Relaxed structures from a DFT study of Zn on Ga's site next to a vacancy of As in GaAs (F-43m)

They can include metastable forms and reference structures, such as a clean host or a free molecule. Learned potentials proposed many of the starting structures, and made any amorphous part.

A periodic cell (As127Ga127Zn, charge +2), relaxed in DD-r2SCAN (8.6% exact exchange):
255
Lattice="-11.3151 11.3151 11.3151 11.3151 -11.3151 11.3151 11.3151 11.3151 -11.3151" pbc="T T T"
Zn 11.04 11.041 -11.041
Ga 11.334 8.478 -8.478
Ga 8.478 11.334 -8.478
As 7.07 7.071 -7.071
As 12.73 7.061 -7.06
As 9.9 9.901 -7.081
As 7.06 12.73 -7.06
Ga 5.658 5.659 -5.659
Ga 11.312 5.651 -5.651
Ga 16.96 5.663 -5.663
Ga 8.487 8.488 -5.662
Ga 14.138 8.481 -5.65
Ga 5.65 11.313 -5.651
Ga 8.48 14.139 -5.651
Ga 5.663 16.961 -5.663
Ga 11.301 11.302 -5.647
As 7.074 4.245 -4.245
As 12.728 4.24 -4.24
As 18.374 4.244 -4.244
As 4.245 7.075 -4.245
As 9.899 7.073 -4.245
As 15.555 7.07 -4.239
As 7.072 9.899 -4.245
As 12.726 9.897 -4.239
As 4.239 12.728 -4.24
As 9.896 12.727 -4.239
As 7.069 15.555 -4.239
As 4.243 18.374 -4.244
Ga 5.709 2.815 -2.815
Ga 11.32 2.826 -2.825
Ga 16.956 2.829 -2.828
Ga 2.814 5.71 -2.815
Ga 8.495 5.659 -2.827
Ga 14.139 5.656 -2.828
Ga 5.658 8.495 -2.827
Ga 11.312 8.483 -2.827
Ga 2.825 11.321 -2.825
Ga 8.482 11.313 -2.827
Ga 5.655 14.139 -2.828
Ga 2.828 16.957 -2.828
As 7.109 1.413 -1.413
As 12.73 1.412 -1.412
As 18.364 1.411 -1.411
As 9.908 4.247 -1.415
As 15.551 4.243 -1.413
As 4.266 4.266 -1.446
As 1.412 7.11 -1.413
As 7.081 7.082 -1.421
As 12.728 7.071 -1.415
As 4.246 9.908 -1.415
As 9.899 9.9 -1.416
As 1.411 12.731 -1.412
As 7.07 12.728 -1.415
As 4.242 15.552 -1.413
As 1.411 18.364 -1.411
Ga 5.705 0.012 -0.012
Ga 11.319 -0.001 0.001
Ga 16.961 -0.013 0.013
Ga 8.511 2.84 0.011
Ga 14.143 2.824 0.003
Ga 19.752 2.803 0.029
Ga 0.011 5.706 -0.012
Ga 5.692 5.693 0.023
Ga 11.321 5.66 0.003
Ga 16.958 5.658 0.001
Ga 2.839 8.511 0.011
Ga 8.493 8.493 0.006
Ga 14.141 8.484 -0.005
Ga -0.002 11.32 0.001
Ga 5.659 11.321 0.003
Ga 11.313 11.314 -0.005
Ga 2.824 14.143 0.003
Ga 8.484 14.142 -0.005
Ga -0.014 16.962 0.013
Ga 5.657 16.958 0.001
Ga 2.803 19.753 0.029
Ga 3.127 3.127 0.321
As 1.452 -1.425 1.425
As 7.072 -1.419 1.419
As 12.73 -1.415 1.415
As 18.396 -1.414 1.414
As 9.907 1.412 1.418
As 15.554 1.412 1.419
As -1.426 1.453 1.425
As 7.081 4.245 1.42
As 12.728 4.24 1.414
As 18.369 4.253 1.42
As -1.42 7.072 1.419
As 4.244 7.082 1.42
As 9.902 7.072 1.415
As 15.551 7.074 1.414
As 1.411 9.907 1.418
As 7.072 9.902 1.415
As 12.726 9.898 1.408
As -1.416 12.731 1.415
As 4.239 12.729 1.414
As 9.897 12.727 1.408
As 1.411 15.555 1.419
As 7.073 15.552 1.414
As -1.415 18.397 1.414
As 4.252 18.369 1.42
As 4.269 1.367 1.456
As 1.367 4.269 1.456
Ga 5.649 -2.832 2.832
Ga 11.308 -2.822 2.822
Ga 16.976 -2.827 2.828
Ga 8.49 0.002 2.828
Ga 14.142 -0.002 2.833
Ga 11.32 2.827 2.831
Ga 16.965 2.824 2.835
Ga -2.832 5.65 2.832
Ga 14.147 5.649 2.823
Ga 8.495 5.665 2.839
Ga 0.001 8.491 2.828
Ga 5.665 8.496 2.839
Ga 11.316 8.487 2.824
Ga -2.822 11.309 2.822
Ga 2.826 11.32 2.831
Ga 8.487 11.317 2.824
Ga -0.003 14.142 2.833
Ga 5.648 14.148 2.823
Ga -2.828 16.977 2.828
Ga 2.823 16.966 2.835
Ga 2.803 -0.029 2.877
Ga -0.03 2.803 2.877
Ga 5.691 2.846 2.868
Ga 2.845 5.692 2.868
As 7.068 -4.242 4.242
As 12.735 -4.233 4.233
As 9.9 -1.413 4.243
As 15.56 -1.416 4.243
As 12.73 1.413 4.244
As 9.901 4.237 4.241
As 15.554 4.24 4.245
As -4.243 7.069 4.242
As 7.072 7.073 4.246
As 12.719 7.057 4.233
As -1.413 9.9 4.243
As 4.236 9.902 4.241
As 9.895 9.896 4.243
As -4.234 12.736 4.233
As 1.413 12.73 4.244
As 7.057 12.72 4.233
As -1.416 15.561 4.243
As 4.24 15.554 4.245
As 4.252 -1.42 4.261
As 1.41 1.411 4.266
As 7.082 1.405 4.258
As 4.243 4.244 4.256
As -1.42 4.253 4.261
As 1.404 7.082 4.258
Ga 11.292 -5.622 5.622
Ga 14.16 8.448 5.624
Ga -5.623 11.292 5.622
Ga 8.447 14.161 5.624
Ga 8.476 -2.819 5.65
Ga 14.142 -2.82 5.657
Ga 5.657 -0.001 5.672
Ga 11.312 0.006 5.655
Ga 2.828 2.829 5.674
Ga 8.492 2.833 5.667
Ga 14.142 2.824 5.66
Ga 11.313 5.643 5.658
Ga -0.002 5.658 5.672
Ga 5.663 5.663 5.669
Ga -2.82 8.476 5.65
Ga 2.832 8.492 5.667
Ga 8.483 8.484 5.665
Ga 0.006 11.313 5.655
Ga 5.643 11.314 5.658
Ga -2.82 14.143 5.657
Ga 2.824 14.143 5.66
As 12.76 -7.049 7.049
As 12.682 9.859 7.046
As 9.858 12.683 7.046
As -7.049 12.761 7.049
As 9.894 -4.233 7.07
As 7.073 -1.413 7.079
As 12.729 -1.407 7.069
As 4.242 1.413 7.079
As 9.901 1.414 7.075
As 1.412 4.243 7.079
As 7.069 4.239 7.075
As 12.727 4.237 7.073
As -1.414 7.074 7.079
As 4.239 7.07 7.075
As 9.895 7.054 7.062
As -4.234 9.895 7.07
As 1.413 9.902 7.075
As 7.054 9.896 7.062
As -1.407 12.73 7.069
As 4.236 12.728 7.073
Ga 10.993 -8.188 8.188
Ga -8.188 10.994 8.188
Ga 8.447 -5.623 8.47
Ga 5.648 -2.823 8.482
Ga 11.303 -2.804 8.475
Ga 2.824 -0.003 8.487
Ga 8.484 0.005 8.488
Ga -0.003 2.824 8.487
Ga 5.655 2.828 8.491
Ga 11.312 2.828 8.491
Ga -2.823 5.649 8.482
Ga 2.827 5.656 8.491
Ga 8.48 5.651 8.492
Ga -5.624 8.448 8.47
Ga 11.285 8.438 8.512
Ga 0.005 8.484 8.488
Ga 5.65 8.481 8.492
Ga -2.804 11.304 8.475
Ga 2.828 11.312 8.491
Ga 8.437 11.286 8.512
As 9.858 -7.046 9.948
As 7.057 -4.233 9.911
As 4.239 -1.413 9.901
As 9.897 -1.408 9.904
As 1.411 1.412 9.9
As 7.07 1.415 9.902
As -1.414 4.24 9.901
As 4.239 4.24 9.902
As 9.896 4.24 9.904
As -4.233 7.057 9.911
As 1.415 7.071 9.902
As 7.06 7.061 9.9
As -7.046 9.859 9.948
As -1.408 9.898 9.904
As 4.239 9.897 9.904
As 9.889 9.89 9.863
Ga 8.487 -2.824 11.313
Ga 5.659 -0.002 11.309
Ga 2.825 2.826 11.309
Ga 8.482 2.827 11.317
Ga -0.003 5.66 11.309
Ga 5.65 5.651 11.318
Ga -2.825 8.487 11.313
Ga 2.827 8.483 11.317
Ga 8.478 8.478 11.296
As 7.072 -1.415 12.728
As 4.246 1.415 12.722
As 1.414 4.247 12.722
As 7.072 4.245 12.731
As -1.415 7.072 12.728
As 4.245 7.073 12.731
Ga 5.665 -2.839 14.134
Ga 2.839 -0.011 14.119
Ga -0.012 2.84 14.119
Ga 5.658 2.827 14.135
Ga -2.839 5.665 14.134
Ga 2.827 5.659 14.135
As 4.244 -1.42 15.549
As 1.412 1.413 15.521
As -1.421 4.245 15.549
As 4.245 4.245 15.555
Ga 0.011 0.012 16.925
Ga 2.814 2.815 16.92

A periodic cell (As127Ga127Zn), relaxed in DD-r2SCAN (8.6% exact exchange):
255
Lattice="-11.3151 11.3151 11.3151 11.3151 -11.3151 11.3151 11.3151 11.3151 -11.3151" pbc="T T T"
As 9.903 9.901 -7.09
Ga 8.495 8.493 -5.67
Ga 14.138 8.485 -5.662
Ga 11.309 11.315 -5.67
Ga 8.48 14.14 -5.666
As 4.254 7.078 -4.255
As 7.075 9.902 -4.251
As 12.725 4.24 -4.24
As 9.897 7.07 -4.248
As 12.721 9.9 -4.249
As 7.063 15.558 -4.246
Ga 11.312 2.826 -2.826
Ga 16.955 2.856 -2.841
Ga 2.837 5.667 -2.835
Ga 8.484 5.656 -2.833
Ga 14.137 5.662 -2.831
Ga 5.665 8.49 -2.834
Ga 11.31 8.486 -2.834
Ga 8.483 11.319 -2.834
Ga 5.644 14.152 -2.829
As 7.065 1.416 -1.415
As 12.729 1.415 -1.411
As 18.374 1.449 -1.376
As 9.898 4.242 -1.414
As 4.249 4.254 -1.418
As 15.552 4.254 -1.404
As 1.42 7.079 -1.417
As 7.076 7.075 -1.416
As 12.724 7.073 -1.413
As 4.247 9.901 -1.418
As 9.901 9.906 -1.416
As 7.067 12.735 -1.417
As 4.222 15.57 -1.415
Ga 11.313 0.002 0.005
Ga 2.824 2.834 -0.021
Ga 8.482 2.828 0
Ga 14.151 2.819 0.006
Ga 0.008 5.673 0.009
Ga 5.663 5.662 0
Ga 11.316 5.652 0.001
Ga 2.835 8.489 0
Ga 8.493 8.485 -0.001
Ga 14.136 8.49 0.003
Ga 0 11.313 0.002
Ga 5.663 11.311 -0.002
Ga 2.833 14.132 -0.002
Ga 0.026 16.945 0.028
Ga 5.655 16.967 -0.001
Ga 2.823 19.787 0.011
Zn 0.217 0.211 0.219
As 12.734 -1.412 1.411
As 4.228 1.413 1.409
As 9.899 1.42 1.419
As 15.581 1.401 1.407
As 21.187 1.427 1.416
As 1.411 4.242 1.413
As 7.069 4.242 1.416
As 12.734 4.241 1.421
As -1.418 7.079 1.422
As 4.244 7.072 1.416
As 9.902 7.067 1.417
As 15.543 7.08 1.427
As 1.415 9.898 1.417
As 7.077 9.897 1.415
As 4.249 12.722 1.414
As 1.428 15.527 1.429
As 4.246 18.374 1.415
As 1.42 21.178 1.422
Ga 2.822 -0.023 2.824
Ga 8.481 -0.005 2.822
Ga 14.159 -0.003 2.824
Ga 19.797 -0.009 2.795
Ga -0.023 2.834 2.826
Ga 5.648 2.822 2.822
Ga 11.315 2.834 2.839
Ga 16.974 2.827 2.834
Ga -2.837 5.667 2.838
Ga 2.825 5.655 2.826
Ga 8.487 5.651 2.832
Ga 14.135 5.664 2.846
Ga -0.001 8.489 2.837
Ga 5.663 8.482 2.829
Ga 11.312 8.483 2.833
Ga 2.826 11.316 2.828
Ga 8.491 11.312 2.827
Ga -0.004 14.132 2.835
Ga 5.654 14.147 2.824
Ga 2.829 16.967 2.83
Ga 0.009 19.787 2.824
As 7.072 -4.24 4.241
As 4.246 -1.417 4.247
As 9.901 -1.413 4.238
As 15.618 -1.423 4.185
As 1.407 1.413 4.23
As 7.066 1.407 4.234
As 12.737 1.411 4.24
As 18.387 1.401 4.231
As 4.237 4.239 4.239
As 15.554 4.243 4.247
As 1.415 7.072 4.246
As 7.07 7.065 4.248
As -1.419 9.901 4.249
As 4.24 9.894 4.241
As 9.899 9.899 4.248
As 7.074 12.732 4.239
As -1.417 15.57 4.224
As 4.245 15.556 4.246
As 1.413 18.374 4.248
As -1.42 4.254 4.251
As 9.901 4.252 4.262
As -4.257 7.078 4.256
As 12.714 7.079 4.266
As 1.412 12.722 4.25
Ga 14.181 -2.823 5.621
Ga 16.973 0 5.648
Ga 2.82 2.822 5.649
Ga 8.485 2.812 5.648
Ga 5.638 11.331 5.639
Ga -2.831 14.152 5.645
Ga 5.651 -5.647 5.653
Ga 11.324 -5.641 5.652
Ga 8.486 -2.823 5.654
Ga 5.656 -0.003 5.658
Ga 11.32 -0.003 5.653
Ga 14.139 2.831 5.662
Ga 5.654 5.643 5.656
Ga -0.002 5.662 5.665
Ga 11.307 5.676 5.694
Ga 16.954 5.665 5.668
Ga -2.836 8.49 5.666
Ga 2.827 8.482 5.665
Ga 8.512 8.457 5.654
Ga -0.004 11.311 5.665
Ga 11.33 11.269 5.689
Ga 2.823 14.147 5.656
Ga -0.003 16.967 5.657
Ga 14.042 8.499 5.761
As 7.071 -7.055 7.073
As 12.733 -7.056 7.061
As 4.239 -4.24 7.073
As 9.904 -4.234 7.067
As 7.071 -1.415 7.073
As 12.75 -1.419 7.051
As -1.416 1.416 7.067
As 4.232 1.407 7.068
As 9.902 1.407 7.07
As 15.557 1.412 7.068
As 1.415 4.242 7.071
As 7.056 4.208 7.057
As 12.721 4.241 7.081
As -1.418 7.075 7.078
As 4.246 7.065 7.072
As 9.887 7.087 7.13
As 15.534 7.08 7.09
As -4.252 9.902 7.077
As 1.413 9.897 7.078
As 7.05 9.864 7.052
As -1.419 12.735 7.068
As 4.238 12.732 7.076
As -4.248 15.558 7.065
As 12.559 9.851 7.254
Ga 8.259 11.545 8.26
Ga 11.338 -8.446 8.512
Ga 8.487 -5.637 8.489
Ga 5.652 -2.823 8.488
Ga 11.326 -2.823 8.479
Ga 2.82 -0.005 8.483
Ga 8.486 -0.003 8.488
Ga 14.145 -0.002 8.482
Ga -0.002 2.828 8.484
Ga 5.647 2.812 8.486
Ga 11.305 2.825 8.493
Ga 8.456 5.623 8.458
Ga -2.835 5.656 8.485
Ga 2.831 5.651 8.489
Ga 14.102 5.683 8.496
Ga -5.672 8.493 8.497
Ga -0.003 8.485 8.495
Ga 5.653 8.457 8.514
Ga -2.835 11.319 8.485
Ga 2.826 11.312 8.492
Ga -5.668 14.14 8.481
Ga 10.954 8.547 8.853
As 9.902 -7.044 9.903
As 7.066 -4.234 9.906
As 4.236 -1.413 9.903
As 9.901 -1.417 9.903
As 1.418 1.42 9.901
As 7.068 1.407 9.904
As 12.729 1.408 9.899
As -1.416 4.242 9.9
As 9.9 4.246 9.901
As 4.261 4.252 9.902
As -4.249 7.07 9.898
As 1.415 7.067 9.903
As 7.129 7.087 9.889
As 12.678 7.093 9.924
As -7.092 9.901 9.905
As -1.418 9.906 9.902
As 4.246 9.899 9.901
Ga 8.851 8.547 10.956
Ga 8.511 -8.446 11.34
Ga 5.65 -5.641 11.326
Ga 8.477 -2.823 11.328
Ga 0.003 0.002 11.315
Ga 5.652 -0.003 11.322
Ga -2.828 2.826 11.313
Ga 2.838 2.834 11.317
Ga 8.492 2.825 11.307
Ga 0 5.652 11.318
Ga 5.692 5.677 11.309
Ga -2.835 8.486 11.311
Ga 2.831 8.483 11.314
Ga -5.672 11.315 11.311
Ga 5.688 11.269 11.331
As 7.253 9.851 12.561
As 7.059 -7.056 12.735
As 1.41 -1.412 12.736
As -1.412 1.415 12.731
As 4.238 1.411 12.738
As 9.897 1.408 12.73
As -4.241 4.24 12.727
As 1.42 4.241 12.735
As 7.079 4.241 12.722
As -1.415 7.073 12.726
As 4.265 7.079 12.715
As 9.923 7.093 12.68
As -4.25 9.9 12.723
As 7.049 -1.419 12.752
Ga 5.759 8.499 14.044
Ga 8.48 -0.002 14.146
Ga 5.66 2.831 14.141
Ga -2.833 5.662 14.139
Ga 2.844 5.664 14.137
Ga 8.495 5.683 14.104
Ga -5.663 8.485 14.139
Ga 0.002 8.49 14.138
Ga 5.619 -2.823 14.182
Ga 2.823 -0.003 14.161
Ga 0.005 2.819 14.153
As 1.425 7.08 15.545
As 7.088 7.08 15.536
As 4.183 -1.423 15.619
As 1.406 1.401 15.583
As 7.066 1.412 15.558
As 4.245 4.243 15.555
As -1.406 4.254 15.554
Ga 5.646 0 16.975
Ga 2.832 2.827 16.976
Ga -2.843 2.856 16.956
Ga 5.666 5.665 16.956
As -1.377 1.449 18.375
As 4.23 1.401 18.389
Ga 2.794 -0.009 19.799
As 1.415 1.427 21.188

A periodic cell (As127Ga127Zn, charge +2), relaxed in r2SCAN:
255
Lattice="-11.3357 11.3357 11.3357 11.3357 -11.3357 11.3357 11.3357 11.3357 -11.3357" pbc="T T T"
Zn 11.06 11.061 -11.06
Ga 11.354 8.495 -8.494
Ga 8.494 11.355 -8.494
As 7.084 7.084 -7.084
As 12.752 7.074 -7.074
As 9.918 9.919 -7.094
As 7.073 12.753 -7.074
Ga 5.669 5.669 -5.669
Ga 11.333 5.661 -5.661
Ga 16.991 5.674 -5.674
Ga 8.503 8.503 -5.672
Ga 14.164 8.496 -5.661
Ga 5.661 11.333 -5.661
Ga 11.322 11.322 -5.657
Ga 8.496 14.164 -5.661
Ga 5.673 16.992 -5.674
As 7.088 4.253 -4.253
As 18.407 4.252 -4.252
As 4.253 7.088 -4.253
As 9.917 7.086 -4.253
As 7.085 9.917 -4.253
As 4.251 18.407 -4.252
As 12.751 4.248 -4.248
As 15.583 7.083 -4.247
As 12.749 9.915 -4.247
As 9.914 12.75 -4.247
As 4.247 12.751 -4.248
As 7.082 15.583 -4.247
Ga 5.72 2.82 -2.82
Ga 11.341 2.831 -2.831
Ga 16.987 2.834 -2.834
Ga 2.82 5.72 -2.82
Ga 8.51 5.669 -2.832
Ga 14.165 5.666 -2.833
Ga 5.668 8.511 -2.832
Ga 11.333 8.498 -2.832
Ga 2.83 11.342 -2.831
Ga 8.497 11.334 -2.832
Ga 5.665 14.165 -2.833
Ga 2.833 16.988 -2.834
As 7.122 1.416 -1.415
As 12.753 1.414 -1.414
As 18.397 1.414 -1.413
As 4.273 4.274 -1.448
As 9.926 4.254 -1.417
As 15.579 4.25 -1.415
As 1.415 7.123 -1.415
As 7.094 7.095 -1.423
As 12.751 7.084 -1.418
As 4.254 9.926 -1.417
As 9.917 9.918 -1.418
As 1.414 12.754 -1.414
As 7.083 12.752 -1.418
As 4.25 15.58 -1.415
As 1.413 18.398 -1.413
Ga 5.715 0.012 -0.012
Ga 11.34 -0.001 0.001
Ga 16.993 -0.013 0.014
Ga 8.526 2.845 0.011
Ga 14.169 2.829 0.003
Ga 19.789 2.808 0.029
Ga 0.011 5.716 -0.012
Ga 5.702 5.703 0.023
Ga 11.341 5.67 0.003
Ga 16.989 5.668 0.001
Ga 2.845 8.527 0.011
Ga 8.508 8.509 0.007
Ga 14.167 8.5 -0.005
Ga -0.002 11.34 0.001
Ga 5.67 11.342 0.003
Ga 11.334 11.334 -0.005
Ga 2.829 14.169 0.003
Ga 8.499 14.168 -0.005
Ga -0.014 16.993 0.014
Ga 5.667 16.99 0.001
Ga 2.808 19.79 0.029
Ga 3.128 3.129 0.318
As 1.453 -1.426 1.426
As 7.084 -1.422 1.422
As 12.754 -1.418 1.418
As 18.43 -1.417 1.417
As 9.925 1.414 1.42
As 15.582 1.414 1.421
As -1.426 1.453 1.426
As 12.751 4.248 1.416
As 7.094 4.253 1.423
As 18.403 4.26 1.422
As -1.422 7.085 1.422
As 4.252 7.095 1.423
As 9.92 7.085 1.418
As 15.58 7.087 1.416
As 1.414 9.925 1.42
As 7.084 9.92 1.418
As 12.749 9.916 1.411
As 9.915 12.75 1.41
As -1.418 12.754 1.418
As 4.247 12.752 1.416
As 1.414 15.583 1.421
As 7.086 15.58 1.416
As -1.418 18.43 1.417
As 4.26 18.403 1.422
As 4.276 1.37 1.459
As 1.369 4.277 1.459
Ga 5.66 -2.837 2.837
Ga 11.328 -2.827 2.827
Ga 17.007 -2.832 2.833
Ga 8.505 0.002 2.833
Ga 14.167 -0.002 2.838
Ga 11.34 2.832 2.836
Ga 16.996 2.829 2.84
Ga -2.837 5.66 2.837
Ga 8.511 5.676 2.844
Ga 14.173 5.659 2.828
Ga 0.001 8.506 2.833
Ga 5.675 8.512 2.844
Ga 11.337 8.503 2.83
Ga -2.828 11.329 2.827
Ga 2.832 11.341 2.836
Ga 8.502 11.338 2.83
Ga -0.003 14.168 2.838
Ga 5.658 14.174 2.828
Ga -2.833 17.008 2.833
Ga 2.828 16.997 2.84
Ga 2.808 -0.029 2.882
Ga -0.03 2.808 2.882
Ga 5.701 2.851 2.872
Ga 2.851 5.701 2.872
As 12.758 -4.241 4.241
As 9.919 4.245 4.249
As 12.742 7.07 4.241
As 4.244 9.92 4.249
As 7.07 12.743 4.241
As -4.242 12.759 4.241
As 7.081 -4.25 4.25
As 4.26 -1.422 4.268
As 9.917 -1.415 4.251
As 15.588 -1.418 4.25
As 1.413 1.414 4.274
As 7.094 1.407 4.266
As 12.753 1.416 4.252
As 15.582 4.248 4.253
As -1.423 4.26 4.268
As 4.251 4.252 4.264
As -4.25 7.082 4.25
As 1.407 7.095 4.266
As 7.085 7.086 4.254
As -1.416 9.918 4.251
As 9.913 9.914 4.251
As 1.415 12.753 4.252
As -1.419 15.589 4.25
As 4.247 15.583 4.253
Ga 11.312 -5.633 5.633
Ga 14.186 8.464 5.634
Ga -5.634 11.313 5.633
Ga 8.463 14.187 5.634
Ga 8.491 -2.824 5.66
Ga 14.168 -2.825 5.667
Ga 5.667 -0.001 5.682
Ga 11.333 0.006 5.666
Ga 2.833 2.834 5.684
Ga 8.507 2.838 5.677
Ga 14.168 2.829 5.67
Ga -0.002 5.668 5.682
Ga 5.673 5.674 5.68
Ga 11.334 5.654 5.668
Ga -2.825 8.492 5.66
Ga 2.838 8.507 5.677
Ga 8.499 8.499 5.676
Ga 0.006 11.333 5.666
Ga 5.653 11.335 5.668
Ga -2.825 14.168 5.667
Ga 2.829 14.169 5.67
As 12.784 -7.062 7.062
As 9.912 -4.241 7.083
As 7.086 -1.416 7.091
As 12.753 -1.409 7.082
As 4.25 1.415 7.092
As 9.919 1.416 7.088
As 7.082 4.247 7.088
As 12.75 4.244 7.086
As 1.415 4.25 7.092
As -1.417 7.087 7.091
As 4.246 7.083 7.088
As 9.913 7.068 7.076
As -4.241 9.913 7.083
As 1.416 9.92 7.088
As 7.067 9.914 7.076
As 12.705 9.877 7.059
As 9.876 12.706 7.059
As -7.062 12.784 7.062
As -1.41 12.753 7.082
As 4.244 12.751 7.086
Ga 11.017 -8.206 8.206
Ga -8.207 11.018 8.207
Ga 8.463 -5.634 8.485
Ga 5.658 -2.828 8.498
Ga 11.324 -2.809 8.491
Ga 2.829 -0.003 8.502
Ga 8.499 0.005 8.504
Ga -0.003 2.829 8.502
Ga 5.665 2.833 8.506
Ga 11.332 2.834 8.506
Ga -2.829 5.659 8.498
Ga 2.832 5.666 8.506
Ga 8.496 5.661 8.507
Ga -5.635 8.464 8.485
Ga 0.005 8.5 8.504
Ga 5.661 8.496 8.507
Ga 11.306 8.454 8.528
Ga -2.81 11.324 8.491
Ga 2.833 11.333 8.506
Ga 8.453 11.307 8.528
As 7.07 -4.241 9.929
As 4.247 -1.416 9.919
As 9.915 -1.41 9.922
As 1.414 1.414 9.918
As 7.083 1.418 9.92
As -1.417 4.248 9.919
As 4.247 4.248 9.92
As 9.914 4.247 9.922
As -4.241 7.07 9.929
As 1.417 7.084 9.92
As 7.073 7.074 9.918
As -1.411 9.916 9.922
As 4.247 9.915 9.922
As 9.909 9.91 9.883
As 9.876 -7.059 9.966
As -7.059 9.877 9.966
Ga 8.502 -2.83 11.334
Ga 5.67 -0.002 11.33
Ga 2.83 2.831 11.33
Ga 8.497 2.832 11.338
Ga -0.003 5.67 11.33
Ga 5.661 5.661 11.338
Ga -2.83 8.503 11.334
Ga 2.832 8.498 11.338
Ga 8.494 8.495 11.317
As 4.254 1.417 12.745
As 1.417 4.254 12.745
As 7.084 -1.418 12.751
As 7.085 4.253 12.754
As -1.418 7.085 12.751
As 4.253 7.086 12.754
Ga 2.845 -0.011 14.145
Ga -0.012 2.845 14.145
Ga 5.675 -2.844 14.16
Ga 5.668 2.833 14.161
Ga -2.845 5.676 14.16
Ga 2.832 5.669 14.161
As 1.415 1.416 15.549
As 4.252 -1.423 15.577
As -1.423 4.253 15.577
As 4.253 4.253 15.583
Ga 0.012 0.012 16.956
Ga 2.82 2.82 16.951
